First-principles data

C14H4S12 (space group P-1), 4 GPa by rVV10 => computed band gap 0.68 eV
B4ReU (space group Cmmm) by LDA (remark: doubtful: it includes the strain energy of another functional's geometry) => energy of formation -0.52 eV per atom
Hf2Pd9Pt3Sc2 (space group Cm) by PBEsol => energy of formation -0.97 eV per atom
BiCrI6 (space group C2) by MGGAC => net moment 0.38 μB per atom
Co5Ni3 (space group Cmmm), +2.25% strain applied along the [100] axis by r2SCAN => lattice constant a 7.085 Å, lattice constant b 7.075 Å, lattice constant c 3.407 Å, density 9.155 g/cm³, mean distance to the nearest neighbour 2.445 Å, shortest distance from Ni to its first shell of neighbours 2.438 Å
B3 beryllium telluride, -2.4% strain applied along the [110] axis by HSE06 => mean electron mass 0.34 electron masses
Mg6Pb2SSe4Te3 (space group Fmm2), under biaxial strain of -3% in the (001) plane by r2SCAN => mean electron mass 0.44 electron masses
PtRu (space group P4/mmm), +2.25% [001]/[100] shear strain by PBEsol (remark: without LO-TO splitting) => top optical phonon 216 cm⁻¹
CsPZn (space group P-6m2), uniaxial ε_[1-100] = -2.4%, ε⊥ = 0 by r²SCAN+D3(BJ) (remark: doubtful) => mean electron mass 0.36 electron masses
Cl6KNiRh (space group P-31c) by LDA => net moment 0.22 μB per atom
Cu5Sn (space group C2/m) by MACE-MPA-0 (machine-learned potential) => energy of formation 0.01 eV per atom
Gd3OZn (space group R-3m), same cell size and shape as MgGd3O by r2SCAN => elastic Debye temperature 255.1 K